Simulation summary

[r2SCAN] Cd3Zn3Se5Te in P3m1, Cl-for-Se substitution (Cl_Se) (site 2 of 5), 1 in 15: calculated largest eigenvalue gap in the neighborhood of the Fermi level = 0.840 eV, calculated gap between the highest occupied and lowest unoccupied levels = 0.000 eV
[PBEsol] Zr4AuAs(101) surface in P4/mcc, 6.3 Å film: calculated bandgap = 0.00 eV
[r2SCAN] TaRh2 in Cmcm: calculated bandgap = 0.00 eV
[PET-OMat-S (machine-learned potential)] Ta3NbW5 in Imm2: B0 = 238 GPa
[PBEsol] KTlCdSnTe4 in I222, (001) surface, 12.7 Å film: surface energy per unit area = 0.19 J m⁻²
[r2SCAN] Nb2VPt in P42/mmc: density of electronic states g(E) within roughly 0.4 eV on either side of the Fermi level = 0.909 states/eV per atom, DOS spin polarization near EF = 11.27 %, largest on-site spin moment = 0.836 Bohr magnetons
[PBEsol] KCdFCl2 in P21/m: formation energy = -1.81 eV atom⁻¹
[vdW-DF3-opt1] Sr4Zn in I4/m: density of electronic states g(E) within roughly 0.2 eV on either side of the Fermi level = 1.246 states/eV per atom